DFT results

- Mg3VIr4 [P4/mmm]: r²SCAN mean atoms-in-molecules (AIM) basin volume for Mg 4.7 Å^3, mean atoms-in-molecules (AIM) basin volume for V 8.8 Å^3, mean atoms-in-molecules (AIM) basin volume for Ir 22.9 Å^3
- USiAsO [Pmmn]: r²SCAN mean atoms-in-molecules (AIM) basin volume for U 18.1 Å^3, mean atoms-in-molecules (AIM) basin volume for Si 19.3 Å^3, mean atoms-in-molecules (AIM) basin volume for As 25.0 Å^3, mean atoms-in-molecules (AIM) basin volume for O 10.8 Å^3
- Ba2AgZn4Ge3 [P-4m2]: r²SCAN mean atoms-in-molecules (AIM) basin volume for Ba 25.7 Å^3, mean atoms-in-molecules (AIM) basin volume for Ag 22.5 Å^3, mean atoms-in-molecules (AIM) basin volume for Zn 17.1 Å^3, mean atoms-in-molecules (AIM) basin volume for Ge 25.2 Å^3
- CuHF3 [P2_1/c]: r2SCAN+U mean atoms-in-molecules (AIM) basin volume for Cu 9.1 Å^3, mean atoms-in-molecules (AIM) basin volume for H 0.8 Å^3, mean atoms-in-molecules (AIM) basin volume for F 13.9 Å^3